Simulation summary

With mBEEF, we obtain for CS<sub>2</sub> in Cmce (at 3 GPa) an orientationally averaged effective hole mass (harmonic average) of 0.843 m_e. With HSE06 hybrid DFT, we obtain for AlAuTi<sub>2</sub> in I4/mmm (on the lattice of Hf2AuAl) a calculated VBM–CBM gap of 0.00 eV. With DSH, we obtain for Ga<sub>2</sub>InSc<sub>3</sub>N<sub>6</sub> in Amm2 a calculated VBM–CBM gap of 2.09 eV. Calculations on PtZr<sub>4</sub>Si<sub>4</sub> in C2/m with DFT (PBEsol) yield a density of states N(E) averaged over approximately E<sub>F</sub> ± 0.2 eV of 0.515 states/eV per atom. With PET-OMat-S (machine-learned potential), we obtain for Cu<sub>3</sub>Mg<sub>2</sub>Si in R-3m an elastic constant C<sub>44</sub> of 48.68 GPa, a ν<sub>VRH</sub> of 0.261, a v<sub>L</sub> (polycrystal) of 5.666 km s⁻¹, a polycrystalline transverse sound velocity of 3.224 km s⁻¹ and a Debye temperature derived from elastic moduli of 439.1 K. With HSE06 hybrid DFT, we obtain for MgGeP<sub>2</sub> in Cm a calculated VBM–CBM gap of 0.00 eV. In experiments on MgGeP2 (sphalerite, F-43m), the band gap is 2.0 eV. With HSE06 hybrid DFT, we obtain for Pb<sub>3</sub>S<sub>2</sub>Te in P-3m1 (P-3m1 order with 17% unlike pairs) a ΔE relative to the P-3m1 ordered structure (33% unlike pairs) of 0.657 meV per atom. Calculations on Fe<sub>3</sub>Cr<sub>5</sub> in Cmmm with DFT-LDA (remark: doubtful) yield a polycrystalline shear modulus in the Voigt-Reuss-Hill approximation of 124.3 GPa, an E<sub>Hill</sub> of 328.5 GPa, a ν<sub>VRH</sub> of 0.322, a v<sub>L</sub> (polycrystal) of 7.450 km s⁻¹, a polycrystalline transverse sound velocity of 3.820 km s⁻¹ and a Debye temperature derived from elastic moduli of 583.2 K. Calculations on monoclinic Pb$_2$HgSTeSe in No. 8 with r2SCAN meta-GGA yield a lowest optical phonon frequency at Γ (imaginary shown as negative) of -78.90 cm^-1. With HSE06+D3(BJ), we obtain for AsSeF in P2<sub>1</sub> a ΔE<sub>f</sub> of -0.93 eV atom⁻¹. Calculations on HgCdMg<sub>2</sub>Se<sub>4</sub> in I-42m with PET-OMAD-S (machine-learned potential) yield a lowest optical phonon frequency at Γ (imaginary shown as negative) of 28.92 cm^-1. With r2SCAN meta-GGA, we obtain for Sc<sub>5</sub>AsTe<sub>4</sub> in Immm a compression modulus of 69 GPa.